First-principles data

A two-dimensional structure of orthorhombic ordered GaSe0.75S0.25 (Pmc2_1) (2 layers thick) was studied in HISS+SOC (remark: doubtful), where its electron affinity equals 3.63 eV.
Within r2SCAN+SOC, Mg3Zr4 (P63/m) is found to have a density of states within about 0.4 eV of the Fermi level of 0.813 states/eV per atom.
Within GGA-PBEsol, a W substitutional on Sc (WSc) (8-fold site) in hexagonal Ge3Sc5 (P6_3/mcm) (1/20 substitution) is found to have a density of states within about 0.4 eV of the Fermi level of 0.691 states/eV per atom.
orthorhombic Co2NiPt6 (Fmmm) was studied in MACE-MPA-0 (machine-learned potential) (remark: without LO-TO splitting), where its highest zone-center phonon frequency equals 222 cm⁻¹.
monoclinic AsBr2Mg2SbTe4 (Cm) was studied in GAM, where its volume equals 35.5 Å³ per atom.
Within r2SCAN+D3(BJ)-ATM+SOC, a neutral N vacancy in Zr4BN2 (P21/m) (28-atom cell, from the pure elements) (remark: doubtful: it includes the strain energy of another functional's geometry) is found to have a formation energy of 4.42 eV.
orthorhombic Ce2FeGe4Mn3 (C222) was studied in GGA-PBEsol, where its largest spin moment on one atom equals 2.154 μB.
InAlSe2 (P-1) was studied in HSE, where its computed smallest direct gap equals 1.385 eV.